{"compound": "amorphous Ga-Zn oxide (Ga:Zn = 5:1)", "system": "Ga atom (neighbours O at 1.79, 1.79 and 1.83 Å; nearest metal Ga at 2.73 Å; 1.98 Å from the defect) at an O vacancy holding one H (charge 0; as H on metal; the missing O was bonded to 2 Ga and 1 Zn; nearest metals Ga at 1.8 Å, Ga at 2.0 Å, Zn at 2.4 Å, Ga at 3.1 Å and Ga at 3.1 Å)", "method": "LAK on r²SCAN geometries", "remark": "not checked against measurements; a learned potential made the glass; the isotropic part lacks core polarization; this form is never the stable one in HSE06", "isotropic ⁶⁹Ga hyperfine interaction A_iso [MHz]": 495, "smallest-magnitude principal value of the ⁶⁹Ga hyperfine tensor [MHz]": 433, "principal ⁶⁹Ga hyperfine coupling constant of intermediate magnitude [MHz]": 436, "principal ⁶⁹Ga hyperfine coupling constant of largest magnitude [MHz]": 617}
{"compound": "amorphous ternary oxide containing gallium and zinc in a mole ratio of 1 to 1", "system": "Ga atom (neighbours O at 1.81, 1.83, 1.83 and 1.89 Å; nearest metal Zn at 2.81 Å; 6.13 Å from the defect) at an O vacancy holding one H (charge 0; as H on metal; the missing O was bonded to 1 Ga and 2 Zn; nearest metals Zn at 1.5 Å, Zn at 2.1 Å, Ga at 2.7 Å, Ga at 3.0 Å and Ga at 3.4 Å)", "method": "LAK on r²SCAN geometries", "remark": "not checked against measurements; a learned potential made the glass; the isotropic part lacks core polarization; this form is never the stable one in HSE06", "isotropic ⁶⁹Ga hyperfine interaction A_iso [MHz]": 71.5, "smallest-magnitude principal value of the ⁶⁹Ga hyperfine tensor [MHz]": 68.0, "principal ⁶⁹Ga hyperfine coupling constant of intermediate magnitude [MHz]": 68.6, "principal ⁶⁹Ga hyperfine coupling constant of largest magnitude [MHz]": 78.0}
{"compound": "amorphous oxide with a metal composition of In:Ga:Zn = 1:3:6", "system": "Ga atom (neighbours O at 1.83, 1.85 and 1.87 Å; nearest metal Zn at 3.01 Å; 1.8 Å from the defect) with the most spin in its sphere at an O vacancy (charge +1; the missing O was bonded to 1 Ga and 3 Zn; nearest metals Zn at 1.8 Å, Ga at 1.8 Å, Zn at 2.4 Å, Zn at 2.7 Å and Zn at 3.3 Å)", "method": "HSE06 on r²SCAN geometries", "remark": "not checked against measurements; a learned potential made the glass; this method's Ga and In couplings were 30 to 70% too small in two measured radicals; the isotropic part lacks core polarization; this form is never the stable one in HSE06", "isotropic ⁶⁹Ga hyperfine interaction A_iso [MHz]": 1434, "smallest-magnitude principal value of the ⁶⁹Ga hyperfine tensor [MHz]": 1367, "principal ⁶⁹Ga hyperfine coupling constant of intermediate magnitude [MHz]": 1368, "principal ⁶⁹Ga hyperfine coupling constant of largest magnitude [MHz]": 1566}
{"compound": "amorphous In-Ga oxide (In:Ga = 1:5)", "system": "Ga atom (neighbours O at 1.80, 1.83, 1.88 and 1.89 Å; nearest metal Ga at 3.05 Å; 4.66 Å from the defect) at an O vacancy (charge +1; the missing O was bonded to 3 Ga; nearest metals Ga at 1.8 Å, Ga at 1.8 Å, Ga at 2.1 Å, Ga at 3.6 Å and Ga at 3.7 Å)", "method": "r2SCAN meta-GGA", "remark": "not checked against measurements; a learned potential made the glass; this method's Ga and In couplings were 30 to 70% too small in two measured radicals; the isotropic part lacks core polarization; this form is never the stable one in HSE06", "isotropic ⁶⁹Ga hyperfine interaction A_iso [MHz]": 91.7, "smallest-magnitude principal value of the ⁶⁹Ga hyperfine tensor [MHz]": 89.3, "principal ⁶⁹Ga hyperfine coupling constant of intermediate magnitude [MHz]": 89.8, "principal ⁶⁹Ga hyperfine coupling constant of largest magnitude [MHz]": 96.0}